Computed values

* amorphous Al2O3 with 7.2 OH groups/nm², surface Al atom (bonded to 4 O; 3.0 Å below the adsorbate-free surface's top heavy atom) beside reacted ZrCp(NMe2)3 (turned into C11H24N3Zr (with H from the slab, on O)), adsorbed at a surface density of 0.45 × 10¹⁴ per cm²: HSE06 ΔSCF on r2SCAN+rVV10 geometries (remark: its lab check passed, but had no case like this; one small patch, and a learned potential made the glass; the surface is metastable, as it has a lower form; other products may be lower) core-level Al 2p3/2 binding-energy shift (relative to the substrate's own line) 0.19 eV
* clean AlN(10-10) slab, surface Al atom (bonded to 3 N, and to N of the adsorbate; 0.2 Å above the adsorbate-free surface's top heavy atom) beside the adsorbed product of the step SiH3(NiPr2) → SiH3* + NiPr2*, adsorbed at a surface density of 1.08 × 10¹⁴ per cm²: r2SCAN ΔSCF on r2SCAN+rVV10 geometries (remark: its lab check passed, but had no case like this; the product may have lower forms) core-level Al 2p3/2 binding-energy shift (relative to the substrate's own line) 0.71 eV, initial-state part of the Al 2p3/2 shift (relative to the substrate's own line) 0.61 eV, final-state (screening) part of the Al 2p3/2 shift (relative to the substrate's own line) 0.10 eV
* clean m-HfO2(001), Al atom (in C4H10Al; bonded to 2 C, and to 2 O of the surface) of reacted AlEt3 (split into C4H10Al (on Hf and O) and C2H5 (on Hf)), adsorbed at a surface density of 0.95 × 10¹⁴ per cm²: HSE06 ΔSCF on r2SCAN+rVV10 geometries (remark: not checked against measurements; the surface is metastable, as it has a lower form; other products may be lower) core-level Al 2p3/2 binding-energy shift (relative to Al bonded to 3 C in gaseous AlEt3) -0.39 eV